First-principles data

1. a shorted capacitor of polar (Pca21) Hf0.5Zr0.5O2 (001) between O-ended RuO2(100) electrodes, 8 cation planes thick, ordered alloy, rutile RuO2 strained to fit the film, abrupt single-domain model, polarization counted from cubic fluorite, with 1 O removed for each outermost cation at its top interface, polarized toward the top interface: r2SCAN+rVV10 (remark: not checked against measurements) mean out-of-plane polar shift between the cation and anion sublattices in the bulk 0.29 Å
2. short-circuited Pt(111)/Hf0.5Zr0.5O2(111)/Pt(111) capacitor with the film in the ferroelectric Pca2_1 phase, 6 cation planes thick, ordered alloy, fcc Pt strained to fit the film, abrupt single-domain model, polarization counted from cubic fluorite, with 1/2 O added and 1/2 H added for each outermost cation at its top interface, polarized away from the top interface: r2SCAN+rVV10 (remark: not checked against measurements) mean out-of-plane polar shift between the cation and anion sublattices in the bulk 0.17 Å